{"compound": "wurtzite GaN", "system": "vacancy-Sc pair (V(N)–Sc(Ga)), charge +2, spin 1/2, about Cs symmetry, nucleus: Ga with 4 N at 1.92 to 2.00 Å, 6.04 Å from the atom with the most spin, mean of 2 alike", "method": "r2SCAN on HSE06 geometries", "⁶⁹Ga quadrupolar coupling constant CQ [MHz]": 17.8, "net unpaired spin inside the atomic Voronoi polyhedron [electrons]": 0.003}